Computed values

Task: estimate the optB86b-vdW result for Pt2SSe3 (P-1) (remark: doubtful: it includes the strain energy of another functional's geometry).
Answer: energy relative to the Pm order -0.374 meV/atom

Task: estimate the GFN1-xTB (tight binding) result for Bi<sub>3</sub>SbTe<sub>6</sub> (R-3m, No. 166).
Answer: energy relative to the Pm order -2.494 meV/atom

Task: estimate the HSE06 result for AlGaAs2 (Pmn21) (remark: doubtful: it includes the strain energy of another functional's geometry).
Answer: energy relative to the Pm order 0.071 meV/atom

Task: estimate the PBE+D3(BJ) result for InAlAsSb (Ima2) (Ima2 order) (remark: doubtful: it includes the strain energy of another functional's geometry).
Answer: energy relative to the Pm order -4.040 meV/atom

Q: What does PBE give for In2Al2As2SbP (P1) (P1 order with 67% unlike pairs)?
A: The energy relative to the Pm order is -7.157 meV/atom.

Task: estimate the TPSS result for W2NbCN2 (Cm) (Cm order with 44% unlike pairs) (remark: doubtful: it includes the strain energy of another functional's geometry).
Answer: energy relative to the Pm order -0.074 meV/atom

Q: What does Stillinger-Weber (force field) give for Cd<sub>2</sub>SSe (Pmc2<sub>1</sub>, No. 26) (Pmc21 order with 25% unlike pairs)?
A: The energy relative to the Pm order is 1.359 meV/atom.

Q: What does LDA give for Pb<sub>8</sub>S<sub>3</sub>Se<sub>5</sub> (P2/m, No. 10) (remark: doubtful: it includes the strain energy of another functional's geometry)?
A: The energy relative to the Pm order is -2.636 meV/atom.

Task: estimate the PBE result for Al<sub>2</sub>GaBN<sub>4</sub> (Fmm2, No. 42).
Answer: energy relative to the Pm order 0.209 meV/atom

Task: estimate the r2SCAN result for Ge4SSe3 (Cm) (remark: doubtful: it includes the strain energy of another functional's geometry).
Answer: energy relative to the Pm order -0.653 meV/atom

Task: estimate the PET-OMat-S+D3(BJ) (machine-learned potential) result for Ga<sub>4</sub>Sb<sub>3</sub>Bi (P1, No. 1) (Cm order with 42% unlike pairs).
Answer: energy relative to the Pm order 0.378 meV/atom

Task: estimate the RPBE result for Zn<sub>3</sub>MgO<sub>4</sub> (Cc, No. 9) (remark: doubtful: it includes the strain energy of another functional's geometry).
Answer: energy relative to the Pm order 0.195 meV/atom

Task: estimate the PBEsol result for GaIn<sub>3</sub>P<sub>3</sub>As (Ima2, No. 46) (remark: doubtful: it includes the strain energy of another functional's geometry).
Answer: energy relative to the Pm order -5.313 meV/atom